{"formula": "Y4PSe2S", "sg": "P2/m, monoclinic", "xc": "r2SCAN+D3(BJ)", "density of states within about 0.4 eV of the Fermi level [states/eV per atom]": 0.358}
{"formula": "Ti2In (11-20) surface", "sg": "P63/mmc, hexagonal", "case": "9.4 Å slab", "xc": "DFT (PBEsol)", "density of states within about 0.2 eV of the Fermi level [states/eV per atom]": 1.507}